W2RuPt [#47]; MACE-MPA-0 (machine-learned potential); ΔE_f -0.12 eV per atom
Ca2CdTe3 [#164]; DFT-PBEsol; ΔE_f -1.16 eV per atom
Mg2SiGe2 [Cm]; BLYP (remark: doubtful: it includes the strain energy of another functional's geometry); ΔE_f 0.08 eV per atom
CaAgIn2 [#160]; DFT-PBEsol; ΔE_f -0.29 eV per atom
Hf2TaAlC4 [#47]; PET-OMAD-S (machine-learned potential); ΔE_f -0.55 eV per atom
LaPd2In [#166]; PET-OMAD-S (machine-learned potential); ΔE_f -0.75 eV per atom
KAgAu2Se2 [#12]; r2SCAN+D3(BJ)-ATM; ΔE_f -0.47 eV per atom
LaIrSn3 [I4mm]; DFT-r2SCAN; ΔE_f -0.63 eV per atom